Task: estimate the r2SCAN+rVV10 result for AlTaS4 (P2/m).
Answer: shortest Al–S distance 2.38 Å and shortest Ta–S distance 2.44 Å

Q: What does DFT-r2SCAN give for Ti3Fe2Rh (P4/mmm)?
A: The 3d-projected electron count per Ti site in the occupied bands is 2.9, the band center ε_3d − EF of occupied Ti states is -2.34 eV, the 3d-projected electron count per Fe site in the occupied bands is 6.9, the band center ε_3d − EF of occupied Fe states is -2.05 eV, the 4d-projected electron count per Rh site in the occupied bands is 8.3 and the band center ε_4d − EF of occupied Rh states is -3.56 eV.